| Compound | Case | Functional | Remark | Result |
|---|---|---|---|---|
| thermal ALD recipe for Ru on Ru(0001) (pulse order: (EtCp)Ru(DMPD), H2O) | doses: 10 Pa for 2 s then 100 Pa for 10 s, with 5 s purges, dmpd: 2,4-dimethylpentadienyl | a mean-field microkinetic model on r2SCAN+rVV10//rev-vdW-DF2 (worse than guessing on published processes) | this model missed its lab check; the model has no sink for the precursor's carbon, so any that stays limits growth; no growth of Ru, with solid C favoured; that may be false, as this functional puts deposition too far uphill | net Ru gain per ALD cycle at a substrate temperature of 100 °C 0.00 atoms/nm²; net Ru gain per ALD cycle at a substrate temperature of 200 °C 0.00 atoms/nm²; net Ru gain per ALD cycle at a substrate temperature of 300 °C 0.00 atoms/nm² |
| thermal ALD of RuSi on Ru/Si-terminated CsCl-type RuSi(110) from [RuCl2(CO)3]2, then SiH4, then H2 | doses: 10 Pa for 2 s then 100 Pa for 10 s then 100 Pa for 10 s, with 5 s purges | a mean-field microkinetic model on rev-vdW-DF2 (worse than guessing on published processes) | this model missed its lab check; growth from the precursor alone may be false; the model has no sink for the precursor's carbon, so any that stays limits growth; some by-products' volatility is assumed; unlimited, CVD-like growth from an endless supply of gas, off the film's composition; the amount may depend on the film's assumed reach; the outcome rests on a by-product's vapour pressure, which is very unsure | net Ru gain per ALD cycle at a substrate temperature of 400 °C 71 atoms/nm²; net Si gain per ALD cycle at a substrate temperature of 400 °C 110 atoms/nm² |